{"formula": "spinel magnesium indate(100)", "xc": "DFT (r2SCAN)", "ionization potential [eV]": 5.89}
{"formula": "O6 Sn3 W1(001)", "sg": "C2/c", "xc": "DFT (r2SCAN)", "ionization potential [eV]": 6.19}
{"formula": "AgCu2Sc3Se6", "sg": "C2/m", "case": "(001) surface", "xc": "DFT (r2SCAN)", "ionization potential [eV]": 4.65}
{"formula": "B2 Cs1 O6 Ta1(010)", "sg": "Pmn2₁", "xc": "r²SCAN+rVV10", "ionization potential [eV]": 6.15}